HSE06 on r2SCAN geometries run on amorphous 3:2:1 indium-gallium-zinc oxide, In atom (bonded to 5 O; to 6 O without the defect; 2.38 Å from the defect) at an O vacancy (charge +2; the missing O was bonded to 4 In; nearest metals In at 2.4 Å, In at 2.6 Å, In at 2.6 Å, In at 2.7 Å and Ga at 3.8 Å) (remark: such values missed their lab check, which had only other elements; a learned potential made the glass) finished: quadrupole coupling C_Q of ¹¹⁵In = 265 MHz
r2SCAN+rVV10 run on bilayer-stepped 4H-SiC(000-1), otherwise H-saturated, reaction B(CH3)3(g) → B(CH3)2* + CH3* (dissociative adsorption; B(CH3)2 goes to the C atom and CH3 to the Si atom) at an atom of a step's edge and the lower terrace's nearest (bare Si and bare C), surface supercell of 2.62 nm² finished: zero-point correction to the reaction energy (from the separated reactants to the product) = 0.05 eV
r2SCAN run on InGaZnO4 (amorphous, quench rate = 270 K/ps), H atom (of a hydroxyl; nearest O at 1.000 and 1.62 Å; its O has Zn at 1.98 Å (which has 4 O), Zn at 2.03 Å (4 O), In at 2.31 Å (4 O)) at interstitial H (charge -1; as a hydroxyl; nearest metals Zn at 2.5 Å, Ga at 2.6 Å, Zn at 2.6 Å, Ga at 2.8 Å and In at 2.8 Å) (remark: such values missed their lab check, which had only other elements; a learned potential made the glass; it may ionize in a larger cell; metals trap two of the electrons, and in HSE06 such forms are almost never as stable as charge +1) finished: quadrupole coupling C_Q of ²H = 0.190 MHz, field-gradient asymmetry η = 0.04
PBEsol on r2SCAN+rVV10 geometries run on Cu(100), with half a layer of Cl in fourfold hollows (c(2×2)) finished: work function = 5.27 eV
PBE0-D3(BJ) run on gaseous GeCl(NMe2)3 finished: dipole moment = 2.05 D, HOMO energy = -6.29 eV, calculated HOMO-LUMO gap = 6.02 eV, zero-point energy = 653.2 kJ/mol, standard entropy at 298 K = 541 J/(mol K), harmonic wavenumber of the strongest infrared band = 2971 cm-1
B2GP-PLYP-D3(BJ)//ωB97X-D3(BJ) run on gas-phase DEA channel GeH2(thf) + e⁻ → GeH2⁻ + THF, thf: tetrahydrofuran (remark: not checked against measurements) finished: thermochemical threshold energy at 0 K = -0.21 eV
ωB97X-D3(BJ) run on an intermediate of the gas-phase ligand exchange Rh(CH2CHCH2)3 + AlH(CH3)2 → RhH(CH2CHCH2)2 + Al(CH2CHCH2)(CH3)2, singlet, with both the old and the new bonds finished: Rh-C distance (bond that the reaction breaks) = 2.34 Å, Rh-C Mayer bond order (bond that the reaction breaks) = 0.70, Al-H distance (bond that the reaction breaks) = 1.76 Å, Al-H Mayer bond order (bond that the reaction breaks) = 0.37, Rh-H distance (bond that the reaction forms) = 1.64 Å, Rh-H Mayer bond order (bond that the reaction forms) = 0.54
binary-encounter-Bethe (BEB) theory on Hartree-Fock orbitals with an ωB97M-V threshold run on gaseous BEt2, name: diethylboron (remark: not checked against measurements) finished: total electron-impact ionization cross section at 50 eV = 12.7 Å², total electron-impact ionization cross section at 70 eV = 13.4 Å², total electron-impact ionization cross section at 100 eV = 12.9 Å², total electron-impact ionization cross section at 200 eV = 10.1 Å², total electron-impact ionization cross section at 500 eV = 5.84 Å², total electron-impact ionization cross section at 1000 eV = 3.52 Å²